Simulation summary

When ScGaAl2N4 (P4/mmm) is calculated with DFT (r2SCAN) (remark: doubtful), the electron effective mass is 0.28 m_e.
We ran DFT (PBEsol) on FeLa$_2$LiO$_6$ (R$\bar{3}$, no. 148) (+2.4% biaxial strain in the (0001) plane, other dimensions held) and found that its electron effective mass is 1.21 m_e.
We ran DFT (LDA) on GaAlP2 (P-4m2) (remark: doubtful) and found that its electron effective mass is 0.47 m_e.
We ran DFT (PBEsol) on ordered In$_{0.75}$Ga$_{0.125}$Al$_{0.125}$N (P3m1) (ε_[0001] = -4.5%, uniaxial) and found that its electron effective mass is 0.06 m_e.